1. magnesium zinc fluoride MgZn₂F₆ in P4₂/mnm, (101) surface plane: DFT-r2SCAN surface energy 0.74 J/m2
2. titanium diantimonide(110) surface in I4/mcm: r2SCAN+rVV10 surface energy 1.19 J/m2